Computed values

We ran ωB97X-D3(BJ) on gaseous Se(SiH3)2⁻ (doublet, anion of: bis(silyl)selenium) (remark: the ion is at best metastable) and found that its shortest center-to-ligand Se-Si distance is 2.207 Å, its maximum Se–Si distance (central atom to ligand) is 2.791 Å and its silicon–selenium–silicon angle is 84 degrees.